Stillinger-Weber (force field) gives cadmium telluride (CdTe) (+2% uniaxial strain parallel to [001]) a strain energy of 1.381 meV/atom and a σ (uniaxial, tension positive) of 0.649 GPa.